Calculated properties

| crystal | symmetry | theory | result |
|---|---|---|---|
| In5CoTh | P4/mmm | r²SCAN, for the best-conducting or the mean polarisation | lowest plasmon energy (best-conducting or mean polarization) 12.95 eV |
| TiP-type HfP | P6_3/mmc | r²SCAN | magnetization M 0.00 μB per atom |